Computed values

With PBEsol, from the optical spectrum, we obtain for TiHf₄N₄ [I4/m] (wavelength: 633, thickness: 10) a conduction-electron plasma energy of 3.68 eV.